compound	system	functional	remark	result
amorphous In-Ga-Zn oxide (In:Ga:Zn = 2:3:1)	O atom (bonded to 1 In and 2 Ga; 3.05 Å from the defect) at an O vacancy (charge 0; the missing O was bonded to 1 In and 2 Ga; nearest metals Ga at 1.6 Å, Ga at 1.6 Å, In at 2.3 Å, Ga at 3.5 Å and Ga at 3.8 Å)	LAK on r2SCAN geometries	such values missed their lab check; a learned potential made the glass	quadrupole coupling C_Q of ¹⁷O 5.48 MHz
amorphous Ga-Zn oxide (Ga:Zn = 2:1)	O atom (bonded to 2 Ga at 1.79 to 1.83 Å), defect-free, quenched sample 3	r2SCAN with semicore states	such values missed their lab check; a learned potential made the glass	quadrupole coupling C_Q of ¹⁷O -5.62 MHz
amorphous In-Ga-O with In:Ga = 1:1	O atom (bonded to 3 In and 1 Ga; 3.34 Å from the defect) at interstitial H (charge +1; as a hydroxyl; nearest metals In at 2.6 Å, In at 2.6 Å, In at 3.0 Å, In at 3.4 Å and In at 3.4 Å)	HSE06 on r2SCAN geometries	such values missed their lab check; a learned potential made the glass; the sign means little, as η is near 1	quadrupole coupling C_Q of ¹⁷O 2.63 MHz
amorphous In-Ga-O with In:Ga = 1:5	O atom (bonded to 3 Ga; 3.28 Å from the defect) at interstitial H (charge -1; as H on metal; nearest metals Ga at 1.5 Å, Ga at 2.7 Å, Ga at 2.8 Å, Ga at 2.9 Å and Ga at 3.1 Å)	r2SCAN	such values missed their lab check; a learned potential made the glass; usually not the lowest form at this charge; the sign means little, as η is near 1	quadrupole coupling C_Q of ¹⁷O -5.10 MHz; field-gradient asymmetry η 0.97